Within r2SCAN+rVV10, the etch step (*O)3SiF + Cl2(g) → (*O)2SiClF + *OCl (Cl2 breaking the Si-O back bond) on SiO2 (amorphous, OH surface density 4.1/nm²) (Si site with initial bond lengths Si-F 1.59 Å and Si-O 1.60, 1.63, 1.63 Å, breaking the 1.63 Å bond, 1.45 nm² cell) (remark: its electronic state is in doubt; one patch of a glass that a learned potential made; one site of one small amorphous model; the reference surface relaxed to a lower form; the surface is metastable, as it has a lower form; charges from the smooth valence density) is found to have a Bader charge of the reacting Si atom at the transition state of 3.17 e and a Bader charge of the reacting O atom at the transition state of -1.14 e.